Simulation summary

cubic CuMgPtSc in F-43m, neutral Pt vacancy defect, 32-atom supercell, elemental reference states by PET-MAD-S 1.6 (machine-learned potential) → defect formation energy 2.9 eV